{"compound": "rocksalt lead monotelluride", "space_group": "Fm-3m, no. 225", "system": "neutral V(Pb) center, 32-atom cell", "method": "PBEsol", "remark": "doubtful", "cell spin magnetic moment [μ_B]": 0.485, "largest on-site spin moment [μ_B]": 0.037}
{"compound": "ZrHfSi2O8", "space_group": "I-4m2, no. 119", "system": "Al(Si) center (site 2 of 2), 1 in 6", "method": "LDA", "remark": "doubtful", "cell spin magnetic moment [μ_B]": 0.002, "largest on-site spin moment [μ_B]": 0.000}
{"compound": "spinel dizinc stannate", "system": "neutral Zn(Sn) center, 28-atom cell", "method": "LDA", "remark": "doubtful", "cell spin magnetic moment [μ_B]": 0.000, "largest on-site spin moment [μ_B]": 0.000}
{"compound": "LiNbO3-type lithium metatantalate", "system": "Pd(Li) center, 1 in 8", "method": "r²SCAN", "cell spin magnetic moment [μ_B]": 1, "largest on-site spin moment [μ_B]": 0.783}
{"compound": "GeSb2SeTe3", "system": "neutral V(Ge) center in a sheet, 28-atom cell", "method": "WC", "cell spin magnetic moment [μ_B]": 0.059, "largest on-site spin moment [μ_B]": 0.011}
{"compound": "4H-zinc monosulfide", "system": "neutral H(i) center, 32-atom cell", "method": "AM05", "remark": "doubtful: the moment doesn't fit the electron count, so bands are partly filled on this k-mesh", "cell spin magnetic moment [μ_B]": 0.890, "largest on-site spin moment [μ_B]": 0.192}
{"compound": "willemite-II trisilicon tetranitride", "space_group": "I-43d, no. 220", "system": "neutral V(N) center, 28-atom cell", "method": "PBE", "cell spin magnetic moment [μ_B]": 1, "largest on-site spin moment [μ_B]": 0.047}
{"compound": "ordered Mg0.75Zn0.25O", "space_group": "Pm-3m, no. 221", "system": "In(Mg) center, 1 in 12", "method": "r²SCAN", "remark": "doubtful", "cell spin magnetic moment [μ_B]": 0.364, "largest on-site spin moment [μ_B]": 0.032}
{"compound": "Li2TaNbO6", "space_group": "R3", "system": "neutral Li vacancy (site 1 of 2), 40-atom cell", "method": "PW91", "cell spin magnetic moment [μ_B]": 0.998, "largest on-site spin moment [μ_B]": 0.087}
{"compound": "ordered Ge0.5Si0.5O2", "space_group": "Cmmm, no. 65", "system": "neutral V(Ge) center, 24-atom cell", "method": "r²SCAN", "cell spin magnetic moment [μ_B]": 3.977, "largest on-site spin moment [μ_B]": 0.568}
{"compound": "RbO3Cl", "space_group": "R3m, no. 160", "system": "neutral V(Rb) center, 35-atom cell", "method": "AM05", "cell spin magnetic moment [μ_B]": 0.931, "largest on-site spin moment [μ_B]": 0.031}
{"compound": "zincblende gallium mononitride", "space_group": "F-43m, no. 216", "system": "C(N) center, 1 in 16", "method": "r²SCAN", "remark": "doubtful", "cell spin magnetic moment [μ_B]": 0.343, "largest on-site spin moment [μ_B]": 0.066}